r2SCAN+rVV10 run on Ca5N3 in #12 finished: modulus of elasticity in shear = 31 GPa, Young's modulus = 78 GPa
DFT-LDA run on WFeAs4 in P21/c finished: modulus of elasticity in shear = 81 GPa, Young's modulus = 207 GPa
r2SCAN+rVV10 run on CuS in #61 finished: modulus of elasticity in shear = 29 GPa, Young's modulus = 80 GPa
DFT (r2SCAN) run on tetragonal inverse spinel Zn2GeO4 finished: modulus of elasticity in shear = 78 GPa, Young's modulus = 205 GPa
r2SCAN+rVV10 run on Al4Ge3SiTe4 in #166 finished: modulus of elasticity in shear = 20 GPa, Young's modulus = 49 GPa
r2SCAN+U run on LuY8Mn7O24 in #2 finished: modulus of elasticity in shear = 72 GPa, Young's modulus = 189 GPa
DFT (r2SCAN) run on Fe6Co3Pd in P4/mmm finished: modulus of elasticity in shear = 72 GPa, Young's modulus = 192 GPa
r2SCAN+D4 run on GeSiSe3 in #14 finished: modulus of elasticity in shear = 13 GPa, Young's modulus = 32 GPa
r2SCAN+U run on GdNiO3 in Pnma finished: modulus of elasticity in shear = 82 GPa, Young's modulus = 215 GPa
r2SCAN+rVV10 run on Li2CdSnS4 in C2/m finished: modulus of elasticity in shear = 13 GPa, Young's modulus = 34 GPa
r2SCAN+rVV10 run on Cs3In4B4N4 in #187 finished: modulus of elasticity in shear = 21 GPa, Young's modulus = 53 GPa
DFT (r2SCAN) run on YCr4C4 in #137 finished: modulus of elasticity in shear = 73 GPa, Young's modulus = 189 GPa
DFT (r2SCAN) run on Sr5O4 in #87 finished: modulus of elasticity in shear = 44 GPa, Young's modulus = 109 GPa
DFT (r2SCAN) run on Ce4O5 in I4/m finished: modulus of elasticity in shear = 46 GPa, Young's modulus = 120 GPa
DFT (r2SCAN) run on Cu3AuH in #221 finished: modulus of elasticity in shear = 46 GPa, Young's modulus = 125 GPa
DFT (r2SCAN) run on RbSi2P3 in C2/c finished: modulus of elasticity in shear = 26 GPa, Young's modulus = 66 GPa
DFT (r2SCAN) run on HfCo2Si2 in #129 finished: modulus of elasticity in shear = 89 GPa, Young's modulus = 234 GPa
DFT (r2SCAN) run on Lu2Mo3O12 in Pbcn finished: modulus of elasticity in shear = 19 GPa, Young's modulus = 48 GPa
r2SCAN+rVV10 run on Ge4TeSe3 in #160 finished: modulus of elasticity in shear = 24 GPa, Young's modulus = 58 GPa
DFT (r2SCAN) run on MoPt3 in #12 finished: modulus of elasticity in shear = 122 GPa, Young's modulus = 319 GPa
DFT (r2SCAN) run on Zr4In2GaN2 in #156 finished: modulus of elasticity in shear = 71 GPa, Young's modulus = 180 GPa
DFT (r2SCAN) run on TbGa3 in #221 finished: modulus of elasticity in shear = 41.1 GPa, Young's modulus = 104 GPa
r2SCAN+rVV10 run on CsAlWSi2N5 in #156 finished: modulus of elasticity in shear = 20 GPa, Young's modulus = 50 GPa
DFT (r2SCAN) run on LiSn2F9 in P-3c1 finished: modulus of elasticity in shear = 26 GPa, Young's modulus = 57 GPa
r2SCAN+rVV10 run on CsHf8N10 in #166 finished: modulus of elasticity in shear = 53 GPa, Young's modulus = 140 GPa
r2SCAN+rVV10 run on Si18S35 in #1 finished: modulus of elasticity in shear = 23 GPa, Young's modulus = 56 GPa
DFT (r2SCAN) run on La4O4(O2)3 in #12 finished: modulus of elasticity in shear = 34 GPa, Young's modulus = 86 GPa
r2SCAN+U run on KLiCu2Si4O12 in #12 finished: modulus of elasticity in shear = 29 GPa, Young's modulus = 77 GPa
DFT (PBEsol) run on Sn2WO5 in #12 finished: modulus of elasticity in shear = 13 GPa, Young's modulus = 34 GPa
DFT (r2SCAN) run on NiGa2 in Immm finished: modulus of elasticity in shear = 61 GPa, Young's modulus = 156 GPa
DFT (r2SCAN) run on ZnTaReON3 in #115 finished: modulus of elasticity in shear = 102 GPa, Young's modulus = 265 GPa
r2SCAN+rVV10 run on Rb2K4Mg3Si3Te6Se6 in #113 finished: modulus of elasticity in shear = 14 GPa, Young's modulus = 34 GPa